We ran HSE (33% exact exchange) with PBEsol spin-orbit shift on InAs–GaAs alloy (47% GaAs) doped with Zn to 10^18.7 cm⁻³, grown at 900 °C, anion share 0.6 and a hydrogen partial pressure of 10^−1 bar, with a post-growth anneal at 400 °C and found that its acceptor binding energy is 0.0198 eV.